Computed values

NaAgLu₂O₄ (No. 119) by MACE-MPA-0 (machine-learned potential) => lowest zone-center optical phonon frequency (negative if imaginary) 40.68 cm⁻¹
Sn₃PbO₄, nanosheet, +1.6% uniaxial strain in its plane, at right angles to a shortest lattice vector by PET-MAD-S 1.6 (machine-learned potential) => lowest zone-center optical phonon frequency (negative if imaginary) 62.64 cm⁻¹
Mg₂OsH₆ (No. 225), +1.5% biaxial strain in the (111) plane by DFT-PBEsol => lowest zone-center optical phonon frequency (negative if imaginary) 163.3 cm⁻¹, ⟨ε∞⟩ 5.191, zero-frequency electronic refractive index (directional average) 2.279, optical birefringence (extraordinary minus ordinary) -0.007
ordered AlP₀.₂₅As₀.₇₅ (No. 160) by DFT-PBEsol => lowest zone-center optical phonon frequency (negative if imaginary) 58.85 cm⁻¹, ⟨ε∞⟩ 9.214, zero-frequency electronic refractive index (directional average) 3.035
Pt₃Hg (No. 221), -0.8% biaxial strain in the (111) plane by DFT-PBEsol => lowest zone-center optical phonon frequency (negative if imaginary) 101.8 cm⁻¹
fluorite-type copper dialuminide by PET-MAD-S 1.6 (machine-learned potential) => lowest zone-center optical phonon frequency (negative if imaginary) 254.6 cm⁻¹
RuPt (No. 166), +0.5% biaxial strain in the (0001) plane by DFT (r2SCAN) => lowest zone-center optical phonon frequency (negative if imaginary) 117.5 cm⁻¹
ordered Cs₀.₅K₀.₅F (No. 123) by DFT-PBEsol => lowest zone-center optical phonon frequency (negative if imaginary) -28.13 cm⁻¹
hafnium germanate (HfGeO₄) (No. 115) by DFT-PBE (remark: doubtful) => lowest zone-center optical phonon frequency (negative if imaginary) 30.61 cm⁻¹, ⟨ε∞⟩ 5.879, zero-frequency electronic refractive index (directional average) 2.425
trigonal Se (P3221), -3.6% biaxial strain in the (0001) plane by r2SCAN+rVV10 (remark: doubtful: it relaxed to a cell whose proportions differ from the given one's by over 8%) => lowest zone-center optical phonon frequency (negative if imaginary) 119.1 cm⁻¹
BaFe₂ZrO₆ (No. 123) by DFT-PBEsol => lowest zone-center optical phonon frequency (negative if imaginary) -227.9 cm⁻¹
Ag₂GaAlO₄ (No. 164) by DFT-PBE => lowest zone-center optical phonon frequency (negative if imaginary) 45.50 cm⁻¹, ⟨ε∞⟩ 5.947, zero-frequency electronic refractive index (directional average) 2.439, optical birefringence (extraordinary minus ordinary) -0.087